C₂N₂NiSSe in Cm, ↑↑ spin arrangement by r2SCAN+rVV10 => magnetic moment 0.29 μB/atom
FePtTa₃ in Cmme, lattice parameters set to Ta₃FeNi values by r2SCAN => magnetic moment 0.38 μB/atom
CoGe₂Pb₃Sc₃ in P6̄2m by LDA => magnetic moment 0.00 μB/atom
CrCs₄Se₄ in I4̄2m, lattice parameters set to Cs₄CrTe₄ values by HSE06 => magnetic moment 0.22 μB/atom
AgCo₄ in R3̄m by HSE06 => magnetic moment 1.52 μB/atom
Sc2MnAg in P4/mmm by PBEsol => magnetic moment 0.23 μB/atom
MnAu8Cu2 in C2/m by HSEsol => magnetic moment 0.40 μB/atom
GaH₆InMn in P312 by MS2 => magnetic moment 0.11 μB/atom
F₆NiRu in P312, uniaxially strained by -3% along [11̄00] by HSE06 => magnetic moment 0.50 μB/atom
LaN₄Sm₃ in Pm3̄m by HSE06 => magnetic moment 1.88 μB/atom
O₆Pb₂RuTa in P4/mmm, at p = 10 GPa by HSEsol => magnetic moment 0.10 μB/atom
O₆Sn₂V in P4₂/mnm by LAK (remark: not the ground state) => magnetic moment 0.11 μB/atom